First-principles data

Within optB88-vdW//rev-vdW-DF2, NO* on Ir(211) (remark: the same calculation in rev-vdW-DF2 missed its lab check) is found to have an energy of adsorption (negative = exothermic) of -2.85 eV and a formation energy relative to NH3(g), H2O(g) and H2(g) of 1.25 eV.
Within RPBE//rev-vdW-DF2, CH3C(CH2)CCH adsorbed on Ru/Si-terminated CsCl-type RuSi(110) (remark: the same calculation in rev-vdW-DF2 missed its lab check) is found to have an energy of adsorption (negative = exothermic) of -0.98 eV and a formation energy with CH4(g) and H2(g) as reference states of 6.79 eV.
TMA on Si(111) terminated by one H per top-layer Si atom (coverage 0.87 per nm², intact) was studied in r2SCAN+rVV10 (remark: not checked against measurements; counts from the monomer, though the vapour can be largely dimers), where its adsorption energy, defined as E(adsorbate/surface) − E(surface) − E(free adsorbate) equals -0.40 eV.
Within HSE06-D3//r2SCAN+rVV10, HCOOH adsorbed on bare bixbyite Y2O3(111) (coverage 0.52 per nm², intact) (remark: at best metastable, as a reacted form is lower in r2SCAN+rVV10) is found to have an adsorption energy, defined as E(adsorbate/surface) − E(surface) − E(free adsorbate) of -1.69 eV.
SiCl(CH3)3* on Ru(0001) was studied in optB88-vdW//rev-vdW-DF2 (remark: the same calculation in rev-vdW-DF2 missed its lab check), where its energy of adsorption (negative = exothermic) equals -0.78 eV and its ΔE_f [CH4(g)/SiH4(g)/HCl(g)/H2(g) reference] equals -1.16 eV.
HfCp(NMe2)3 adsorbed on α-cristobalite SiO2(101) with 4.9 Si-CH3 per nm² (coverage 0.61 per nm², intact) was studied in r2SCAN+rVV10 (remark: not checked against measurements), where its adsorption energy, defined as E(adsorbate/surface) − E(surface) − E(free adsorbate) equals -0.63 eV.
CH2 on amorphous Al2O3 with 7.2 OH/nm² (coverage 0.90 per nm², intact) was studied in ωB97M-V//r2SCAN+rVV10 (remark: not checked against measurements; one small patch, and a learned potential made the glass; the surface is metastable, as it has a lower form; at best metastable, as a reacted form is lower in r2SCAN+rVV10; a bond of the surface opens), where its adsorption energy, defined as E(adsorbate/surface) − E(surface) − E(free adsorbate) equals -2.71 eV.
Ti(OMe)4 adsorbed on a free monolayer of MoS2 (coverage 0.72 per nm², intact) was studied in ωB97M-V//r2SCAN+rVV10 (remark: not checked against measurements; counts from the monomer, though the vapour can be largely dimers), where its adsorption energy, defined as E(adsorbate/surface) − E(surface) − E(free adsorbate) equals -0.75 eV.
Within r2SCAN+rVV10//rev-vdW-DF2, SiI3N(C(CH3)(NCH(CH3)2))(CH(CH3)2) adsorbed on Ni-terminated δ-Ni2Si(100) (axes b < a < c) (remark: the same calculation in rev-vdW-DF2 missed its lab check; a lower, chelated state may have been missed) is found to have an energy of adsorption (negative = exothermic) of -2.21 eV and a formation energy relative to CH4(g), NH3(g), SiH4(g), HI(g) and H2(g) of 2.70 eV.
Within RPBE//rev-vdW-DF2, PF3 on the Si-terminated PtSi(011) surface (axes b < a < c) (remark: the same calculation in rev-vdW-DF2 missed its lab check) is found to have an energy of adsorption (negative = exothermic) of 0.21 eV and a formation energy relative to HF(g), PH3(g) and H2(g) of -0.80 eV.
Hf(OiPr)4 adsorbed on amorphous Si3N4 with 4.3 NH2 and 4.3 NH per nm² (coverage 0.43 per nm², intact) was studied in RPBE-D3//r2SCAN+rVV10 (remark: not checked against measurements; partly dissociated, with a bond stretched by over 18%; one small patch, and a learned potential made the glass; counts from the monomer, though the vapour can be largely dimers; the surface is metastable, as it has a lower form; a bond of the surface opens), where its adsorption energy, defined as E(adsorbate/surface) − E(surface) − E(free adsorbate) equals -1.74 eV.
CH4 adsorbed on amorphous HfO2 with 6.7 F per nm² (coverage 0.84 per nm², intact) was studied in ωB97M-V//r2SCAN+rVV10 (remark: not checked against measurements; one small patch, and a learned potential made the glass; the surface is metastable, as it has a lower form), where its adsorption energy, defined as E(adsorbate/surface) − E(surface) − E(free adsorbate) equals -0.32 eV.
TiCl4 adsorbed at the bare (110) facet of GaSb (coverage 0.63 per nm², intact) was studied in r2SCAN+rVV10 (remark: this method missed its lab check), where its adsorption energy, defined as E(adsorbate/surface) − E(surface) − E(free adsorbate) equals -0.80 eV.
Within RPBE-D3//r2SCAN+rVV10, PCl3 adsorbed on hydroxylated monoclinic ZrO2(-111), with 4.5 bridging OH per nm² (coverage 0.75 per nm², intact) (remark: not checked against measurements; at best metastable, as a reacted form is lower in r2SCAN+rVV10) is found to have an adsorption energy, defined as E(adsorbate/surface) − E(surface) − E(free adsorbate) of -0.60 eV.
Within rev-vdW-DF2, the Si-terminated MoSi2(10-11) slab (hexagonal bulk structure) with CH3Br adsorbed (remark: this method missed its lab check) is found to have an energy of adsorption (negative = exothermic) of -0.42 eV and a formation energy relative to CH4(g), HBr(g) and H2(g) of 0.34 eV.
Within RPBE//rev-vdW-DF2, PH3 adsorbed on NiAl(110) exposing both Al and Ni atoms (remark: the same calculation in rev-vdW-DF2 missed its lab check) is found to have an energy of adsorption (negative = exothermic) of -0.46 eV.
NMe3 adsorbed on bare β-Mo2N(001) (coverage 0.69 per nm², intact) was studied in rev-vdW-DF2 (remark: the same calculation in r2SCAN+rVV10 missed its lab check; the surface is metastable, as it has a lower form), where its adsorption energy, defined as E(adsorbate/surface) − E(surface) − E(free adsorbate) equals -1.33 eV.
Within r2SCAN+rVV10, SiCl4 on the (101) face of fluorinated anatase TiO2 with 5.2 terminal F and 5.2 bridging F per nm² (coverage 0.86 per nm², intact) (remark: not checked against measurements) is found to have an adsorption energy, defined as E(adsorbate/surface) − E(surface) − E(free adsorbate) of -0.36 eV.
Within RPBE-D3//r2SCAN+rVV10, SiCl4 adsorbed on GaAs(100)-(2×2), ending in As-S pairs (coverage 0.78 per nm², intact) (remark: not checked against measurements) is found to have an adsorption energy, defined as E(adsorbate/surface) − E(surface) − E(free adsorbate) of -0.50 eV.
Within r2SCAN+rVV10//rev-vdW-DF2, WOF4* on W(110) (remark: the same calculation in rev-vdW-DF2 missed its lab check) is found to have an energy of adsorption (negative = exothermic) of -3.40 eV and a formation energy ΔE_f with respect to solid tungsten and gaseous HF, H2O and H2 of -5.48 eV.
WF6 adsorbed on the Si-terminated (112) surface of tetragonal WSi2 was studied in r2SCAN+rVV10//rev-vdW-DF2 (remark: the same calculation in rev-vdW-DF2 missed its lab check), where its energy of adsorption (negative = exothermic) equals -1.44 eV and its formation energy with W(s), HF(g) and H2(g) as reference states equals -4.37 eV.
SiH2Cl2* on Si-terminated TiSi2(021) (C49 phase, cell with a < c < b) was studied in r2SCAN+rVV10//rev-vdW-DF2 (remark: the same calculation in rev-vdW-DF2 missed its lab check; some starts fell apart, so it may be short-lived), where its energy of adsorption (negative = exothermic) equals -0.33 eV and its formation energy relative to HCl(g), SiH4(g) and H2(g) equals -2.00 eV.
Within RPBE, O2 on the bare copper (111) surface (coverage 1.14 per nm², intact) (remark: the same calculation in r2SCAN+rVV10 missed its lab check) is found to have an adsorption energy, defined as E(adsorbate/surface) − E(surface) − E(free adsorbate) of -0.33 eV.
Within rev-vdW-DF2//r2SCAN+rVV10, SiMe3(OEt) adsorbed on bare monoclinic WO3(001) (coverage 0.92 per nm², intact) (remark: not checked against measurements; at best metastable, as a reacted form is lower in r2SCAN+rVV10) is found to have an adsorption energy, defined as E(adsorbate/surface) − E(surface) − E(free adsorbate) of -0.63 eV.
Within HSE06-D3//r2SCAN+rVV10, dicobalt hexacarbonyl tert-butylacetylene adsorbed on bare Ge(100), with buckled dimers (p(2×2)) (coverage 0.78 per nm², intact) (remark: the same calculation in r2SCAN+rVV10 missed its lab check; partly dissociated, with a bond stretched by over 18%) is found to have an adsorption energy, defined as E(adsorbate/surface) − E(surface) − E(free adsorbate) of -1.91 eV.
Within RPBE-D3//r2SCAN+rVV10, Hf(NEtMe)4 adsorbed on 4H-SiC(0001), with one H on each top Si atom (coverage 0.64 per nm², intact) (remark: not checked against measurements) is found to have an adsorption energy, defined as E(adsorbate/surface) − E(surface) − E(free adsorbate) of -0.66 eV.
Within rev-vdW-DF2, SiH4 adsorbed at the bare (100) facet of ZrN (coverage 0.73 per nm², intact) (remark: the same calculation in r2SCAN+rVV10 missed its lab check) is found to have an adsorption energy, defined as E(adsorbate/surface) − E(surface) − E(free adsorbate) of -0.96 eV.
Within HSE06-D3//r2SCAN+rVV10, SiH4 adsorbed on bare rutile-phase GeO2(110) (coverage 0.93 per nm², intact) (remark: not checked against measurements; depends on the slab's thickness; at best metastable, as a reacted form is lower in r2SCAN+rVV10) is found to have an adsorption energy, defined as E(adsorbate/surface) − E(surface) − E(free adsorbate) of -0.57 eV.
RuO4 adsorbed on bare TiN(100) (coverage 0.86 per nm², intact) was studied in r2SCAN+rVV10 (remark: this method missed its lab check; partly dissociated, with a bond stretched by over 18%), where its adsorption energy, defined as E(adsorbate/surface) − E(surface) − E(free adsorbate) equals -8.75 eV.
SiH2Cl2 adsorbed on a bare NiSi(010) slab, Pnma convention with the shortest lattice constant along b (coverage 0.89 per nm², intact) was studied in r2SCAN+rVV10 (remark: not checked against measurements; the thin slab distorts; the surface is metastable, as it has a lower form; at best metastable, as a reacted form is lower in r2SCAN+rVV10), where its adsorption energy, defined as E(adsorbate/surface) − E(surface) − E(free adsorbate) equals -1.61 eV.
Within rev-vdW-DF2, Al(acac)I2 on the Al/Ir-terminated IrAl(110) surface (acac: acetylacetonate) (remark: this method missed its lab check; some starts fell apart, so it may be short-lived) is found to have an energy of adsorption (negative = exothermic) of -2.47 eV and a reaction energy of formation from solid aluminum and the gases CH4, H2O, HI and H2 of -1.06 eV.